First-principles data

Compound & Symmetry & Case & Theory & Remark & Result \\
\hline
MnTi$_2$Te$_6$ & - & atomically thin sheet & HISS & doubtful: this k-mesh is coarse for a metal & work function 4.9 eV \\
CrMn$_2$GeN(100) slab & I4/mcm & 10.3 Å thick layer & GGA-PBEsol & doubtful & mean distance to the nearest neighbour 1.981 Å; distance between the film's outermost nuclei 9.503 Å; shortest distance between two atoms 1.808 Å \\
Zn$_3$Mg$_3$S$_4$Te$_2$ & P3m1 & neutral Te-site vacancy (V$_{Te}$) (next to 4 Mg), simulation box of 36 atoms & HSE & - & calculated widest gap near the Fermi level 1.064 eV; calculated gap between filled and empty levels 1.064 eV \\
TaLi$_2$O$_3$ & C2/m & neutral O-site vacancy (V$_{O}$) (site 1 of 2), simulation box of 36 atoms & r²SCAN & - & mean outward shift of the defect site's first shell of neighbours 0.040 Å; largest shift of a host atom 0.107 Å \\
Ti10Ga6N & P-31m & - & HSE & - & density of states within about 0.4 eV of the Fermi level 0.626 states/eV per atom \\
In$_5$P$_2$As$_3$(100) slab & I$\bar{4}$m2 & 4.2 Å thick layer & LDA & - & ionization energy 5.3 eV \\
Sc5ZrIn4 & P4/mmm & (110) surface, 7.0 Å film & HSE12s & - & work function 3.9 eV \\
Ta2W3Mo4 & P-3m1 & - & HSE & - & density of states within about 0.4 eV of the Fermi level 0.313 states/eV per atom \\
GaAl$_3$Mn$_4$Ge$_4$ & I4mm & - & SOGGA & - & net moment 0.6 μB/atom \\
AlGaPAs & P3m1 & neutral As-on-Al antisite defect (As$_{Al}$), relative to the pure elements, supercell of 36 atoms & r²SCAN & - & defect formation energy 2.9 eV \\
La3GaAl4O12 & Cm & - & HSE & - & energy of formation -3.1 eV/atom \\
MgMnAu2 & P4/mmm & (110) surface, 4.5 Å film & mBEEF & - & largest spin moment on one atom 4.321 μB \\